W(NtBu)2(NMe2)2 adsorbed on Si0.5Ge0.5(100)-(2×1), with one Cl on each dimer atom, undissociated, 0.41 molecules/nm² by RPBE-D3//r²SCAN+rVV10 (remark: not checked against measurements; the gap nearly closes, so it's sensitive to the cell and method; one random arrangement of the alloy) → adsorption energy (negative if bound) -0.56 eV
HfI₄* on diamond(100)-2×1 with singly H-terminated dimer atoms, undissociated, 0.99 molecules/nm² by HSE06-D3//r²SCAN+rVV10 (remark: not checked against measurements) → adsorption energy (negative if bound) -0.76 eV
SiH3OC(CH3)(CHC(CH3)(O)) adsorbed on Ru/Si-terminated CsCl-type RuSi(110) by optB88-vdW//rev-vdW-DF2 (remark: the same calculation in rev-vdW-DF2 missed its lab check; a lower, chelated state may have been missed) → adsorption energy (negative if bound) -2.08 eV, formation energy (against CH4(g), H2O(g), SiH4(g) and H2(g)) 2.92 eV
adsorbed SiH₄ on a bare β-Si₃N₄ (0001) surface, undissociated, 0.67 molecules/nm² by r²SCAN+rVV10 (remark: not checked against measurements; the surface is metastable, as it has a lower form; at best metastable, as a reacted form is lower in r2SCAN+rVV10) → adsorption energy (negative if bound) -0.98 eV
Si(nPr)(OMe)3 adsorbed on Si(100)-(2×1), with one Cl on each dimer atom, coverage 0.42 per nm², intact by rev-vdW-DF2//r²SCAN+rVV10 (remark: not checked against measurements) → adsorption energy (negative if bound) -0.46 eV
Ru(acac)3 adsorbed on Ru(0001) precovered with 0.6 acac per nm², 1.59 nm² cell, acac: acetylacetonate by optB88-vdW//rev-vdW-DF2 (remark: the same calculation in rev-vdW-DF2 missed its lab check on clean surfaces) → adsorption energy (negative if bound) -3.23 eV, change in adsorption energy from the clean surface (positive if weaker) -0.15 eV
CF₂ adsorbate on the (0001) surface of α-quartz SiO₂ with a geminal silanol coverage of 9.7 per nm², undissociated, 0.70 molecules/nm² by RPBE-D3//r²SCAN+rVV10 (remark: the same calculation in r2SCAN+rVV10 missed its lab check; at best metastable, as a reacted form is lower in r2SCAN+rVV10) → adsorption energy (negative if bound) -0.18 eV
C₂H₂(ads) on O-precovered Mo(110) with an O areal density of 10.7 × 10^14 cm⁻², surface cell area 1.12 nm² by rev-vdW-DF2 (remark: this method missed its lab check on clean surfaces; the layer has a lower arrangement that the search missed) → adsorption energy (negative if bound) -3.47 eV, change in adsorption energy from the clean surface (positive if weaker) 0.66 eV
cyclo[C(CHCH3)CHCHCHCH] adsorbed on Ir(111) by rev-vdW-DF2 (remark: this method missed its lab check) → adsorption energy (negative if bound) -3.68 eV, formation energy (against CH4(g) and H2(g)) 4.59 eV
AlH3 adsorbed on Al-terminated Al3Ti(110) by optB88-vdW//rev-vdW-DF2 (remark: the same calculation in rev-vdW-DF2 missed its lab check) → adsorption energy (negative if bound) -1.87 eV, formation energy (against Al(s) and H2(g)) -0.66 eV
H₂S on the unpassivated (111) face of bixbyite-phase In₂O₃, undissociated, 0.56 molecules/nm² by RPBE-D3//r²SCAN+rVV10 (remark: not checked against measurements; at best metastable, as a reacted form is lower in r2SCAN+rVV10) → adsorption energy (negative if bound) -0.55 eV
Sn(NMe2)4 adsorbed on bare monoclinic HfO2(-111), undissociated, 0.76 molecules/nm² by ωB97M-V//r²SCAN+rVV10 (remark: not checked against measurements) → adsorption energy (negative if bound) -3.61 eV